Calculated properties

Task: estimate the PBEsol+D3(BJ) result for the point defect N<sub>O</sub> in La<sub>3</sub>SeO<sub>3</sub> (R-3) (4.17% N).
Answer: calculated widest gap near the Fermi level 1.520 eV and calculated gap between filled and empty levels 0.067 eV

Task: estimate the HSE06 result for the point defect V<sub>O</sub>[0] in CsBiO<sub>2</sub> (C2/c) (32-atom cell).
Answer: calculated widest gap near the Fermi level 1.746 eV and calculated gap between filled and empty levels 1.746 eV

Q: What does HSE06 give for the point defect As<sub>Ga</sub>[0] (site 2 of 2) in GaBAs<sub>2</sub> (Fmm2) (32-atom cell)?
A: The calculated widest gap near the Fermi level is 0.770 eV and the calculated gap between filled and empty levels is 0.770 eV.

Task: estimate the DD-PBE0 result for the point defect V<sub>Br</sub>[0] (next to 8 Br, 1 La, 1 Na and 2 Sr) in NaSrLaBr<sub>6</sub> (P3) (27-atom cell).
Answer: calculated widest gap near the Fermi level 4.345 eV, net spin moment of the cell 1 μB and largest spin moment on one atom 0.325 μB